Within r²SCAN, Cd₂Cr₃IrS₈ (space group #12) is found to have a shear modulus of 35 GPa and a Young's modulus of 90 GPa.